Relaxed structures from a DFT study of the recoil ejection of Cl from the surface of initially bare cubic TaN(100), then modified (added Cl: 5.2 per nm²)

They can include metastable forms, forms that only their symmetry keeps from distorting, and reference structures, such as a clean host or a free molecule. Many lattices were held, and may come from another functional. Learned potentials proposed many of the starting structures, and made any amorphous part.

A slab (4 Cl, 32 N and 32 Ta atoms, net moment 3.5 μB), relaxed in r2SCAN with the first 32 atoms held:
68
Lattice="8.7743 0 0 0 8.7743 0 0 0 23" pbc="T T F"
N 0 0 2
Ta 2.194 0 2
N 4.387 0 2
Ta 6.581 0 2
Ta 0 2.194 2
N 2.194 2.194 2
Ta 4.387 2.194 2
N 6.581 2.194 2
N 0 4.387 2
Ta 2.194 4.387 2
N 4.387 4.387 2
Ta 6.581 4.387 2
Ta 0 6.581 2
N 2.194 6.581 2
Ta 4.387 6.581 2
N 6.581 6.581 2
Ta 0 0 4.194
N 2.194 0 4.194
Ta 4.387 0 4.194
N 6.581 0 4.194
N 0 2.194 4.194
Ta 2.194 2.194 4.194
N 4.387 2.194 4.194
Ta 6.581 2.194 4.194
Ta 0 4.387 4.194
N 2.194 4.387 4.194
Ta 4.387 4.387 4.194
N 6.581 4.387 4.194
N 0 6.581 4.194
Ta 2.194 6.581 4.194
N 4.387 6.581 4.194
Ta 6.581 6.581 4.194
Ta 2.091 0.165 6.389
Ta 4.552 2.09 6.39
N 2.373 2.359 6.407
N 6.746 2.373 6.407
N 4.312 4.289 6.45
N 8.676 4.311 6.449
Ta 6.478 4.552 6.389
Ta 0.165 6.477 6.39
N 6.76 6.746 6.407
N 2.359 6.76 6.407
N 4.289 8.698 6.449
N 8.699 8.676 6.45
Ta 6.52 0.148 6.521
Ta 0.149 2.132 6.522
Ta 2.133 4.536 6.521
Ta 4.536 6.519 6.522
N 2.211 0.017 8.525
Ta 6.592 2.14 8.461
Ta 2.14 2.204 8.462
N 4.405 2.21 8.524
N 6.598 4.404 8.525
Ta 2.205 6.527 8.461
N 0.017 6.597 8.524
Ta 6.527 6.591 8.462
Ta 8.716 0.119 8.667
Ta 0.119 4.327 8.667
Ta 4.329 4.506 8.667
Ta 4.506 8.714 8.667
N 8.747 2.235 8.801
N 2.236 4.36 8.799
N 4.36 6.623 8.801
N 6.624 8.747 8.799
Cl 4.302 0.154 11.011
Cl 4.543 4.299 11.011
Cl 8.689 4.542 11.011
Cl 0.156 8.686 11.011
